Computed values

β-GaAlO3, (001) face, 16.7 Å thick by MACE-MPA-0 (machine-learned potential) => surface energy γ 1.05 J/m^2
D03 Fe3Ga, (110) face, 4.0 Å thick by r2SCAN meta-GGA (remark: doubtful: it includes the strain energy of another functional's geometry) => surface energy γ 1.79 J/m^2